DFT results

[HSE06] antiperovskite La₃InO, uniaxial strain ε = +1.5% along [110] (remark: without LO-TO splitting): highest zone-center phonon frequency = 340 cm⁻¹